Computed values

Formula; Symmetry; System; lab value; Functional; Remark; Electron band mass [mₑ]
C6H8As2; No. 14; -; -; r²SCAN+D3(BJ); -; 0.44
CsLaIn2Cl6 (cesium lanthanum indium chloride); No. 146; -; -; DFT (PBEsol); doubtful; 6.87
As4Te3S3; No. 8; +2.4% biaxial strain in the (001) plane; -; rev-vdW-DF2; doubtful; 0.22
RbVBr6 (rubidium vanadium bromide); No. 216; -; -; TASK; doubtful; 2.56
Mg4ZnS5 (magnesium zinc sulfide); No. 160; -1.5% uniaxial strain along [11-20]; -; AK13; -; 0.45
wolframite-type MgWO4; P2/c; +0.5% biaxial strain in the (001) plane; -; DFT (PBEsol); -; 2.17
K4WO5 (potassium tungsten oxide); No. 79; -1% biaxial strain in the (110) plane; -; r²SCAN-L; -; 0.75
thortveitite-type Mg2As2O7; No. 12; -; -; r²SCAN+rVV10; -; 0.41
Cd4OTe3; No. 156; -; -; HSE12; -; 0.12
Li3NbS2Se2; No. 35; +0.8% biaxial strain in the (100) plane; -; DFT (PBEsol); -; 1.72
Sc3Al2Ga2N7 (scandium aluminum gallium nitride); No. 160; -; -; r2SCAN meta-GGA; -; 0.50
AsSe; P21/c; +2% uniaxial strain along [010], other dimensions held; -; r²SCAN+D3(BJ); -; 0.62
zinc-blende CdS; -; +2.25% shear strain between [110] and [001]; unstrained CdS (phase not stated): electron mass = 0.2 m_e (isotropic); TASK; -; 0.21
SnO2 (tin oxide); No. 87; +2.25% shear strain between [100] and [001]; unstrained SnO2 (rutile, P42/mnm): electron mass = 0.24 m_e; r2SCAN meta-GGA; -; 0.31
Pb3STeSe; No. 12; -1.2% biaxial strain in the (100) plane; -; r²SCAN+rVV10; -; 0.15
ZrSn2S4Se2; No. 8; +1.6% uniaxial strain along [010]; -; TASK; -; 0.77
Ca5MgTe5S; No. 8; +0.75% biaxial strain in the (100) plane; -; r2SCAN meta-GGA; doubtful; 0.39
Yb2O2S; P-3m1; at 3 GPa; -; LAK; -; 0.68
Cs2TlAlCl6 (cesium thallium aluminum chloride); No. 225; +1.5% biaxial strain in the (111) plane, other dimensions held; -; GLLB-SC; doubtful; 0.52
SrAuO2 (strontium gold oxide); No. 12; -1% uniaxial strain along [010]; -; mBJ; doubtful; 0.70
Rb2CaSe2O8; No. 166; -; -; revTPSS; -; 0.50
MgHg2Zn3Te6 (magnesium mercury zinc telluride); No. 25; -; -; DFT (PBEsol); -; 0.05
SeO3; No. 114; at 6 GPa; -; TASK; -; 0.66
Al4Se4BrClI2; P1; on the lattice of Al4Te4BrClI2; -; vdW-DF2; -; 0.60
ZnInGaSe3Te; P1; -2.4% uniaxial strain along [100]; -; r2SCAN meta-GGA; -; 0.16
Mg3P2O8; No. 64; -2% biaxial strain in the (001) plane; -; r2SCAN meta-GGA; -; 0.45
wurtz-stannite MgCu2SiS4; -; +1% biaxial strain in the (001) plane, other dimensions held; -; r2SCAN meta-GGA; -; 0.27
LuScO3 (lutetium scandium oxide); No. 161; -; -; HSE06 hybrid DFT; doubtful: two programs disagree under PBEsol; 0.66
Ag6TeO6; R-3; -; -; EV93; -; 0.59
H8Mn3P2O12; P21/c; -; -; DFT (PBEsol); "not the ground state; doubtful"; 4.56
SrGeOSe2; No. 19; -; -; r2SCAN meta-GGA; -; 0.36
In3GaP4 (indium gallium phosphide); No. 38; +2.25% biaxial strain in the (001) plane, other dimensions held; -; r2SCAN meta-GGA; -; 0.07